NaSb (P21/c, No. 14) by r2SCAN meta-GGA => ΔHf -0.46 eV per atom; vs experimental value: formation enthalpy -15.8 kcal/mol (monoclinic, 298 K)
barringerite (diiron phosphide) by MS2 => unit-cell edge length a 5.750 Å, c-axis length 3.410 Å; vs experimental value: a = 5.865, c = 3.456 Å (Fe2P type)